1. amorphous SiO$_2$ (4.1 OH/nm²), etch step (*O)3SiF + H2O(g) → (*O)2SiF(OH) + *OH (H2O breaking the Si-O back bond), four-coordinate silicon site, initial bond distances 1.58 Å to fluorine and 1.60, 1.61 and 1.64 Å to oxygen, 1.45 nm² cell: r²SCAN+rVV10 (remark: not checked against measurements; one patch of a glass that a learned potential made; one site of one small amorphous model; the reference surface relaxed to a lower form; the surface is metastable, as it has a lower form) initial-state adsorption energy E$_{ads}$ (negative values indicate binding) -0.70 eV, ΔE$_{rxn}$ (separated reactants → product) -1.38 eV, ΔE$_{rxn}$ (separated reactants → product, most favourable site found) -1.43 eV
2. hydrogen-terminated Si(111) surface, reaction SiCl2(g) + H* → SiHCl2* (insertion in a surface bond) at a surface Si atom, 1.15 nm² slab cell: ωB97M-V//r²SCAN+rVV10 with a CCSD(T) cluster correction (remark: not checked against measurements) binding energy before reaction (negative if bound) -0.28 eV, reaction energy ΔE, separated reactants → product -1.86 eV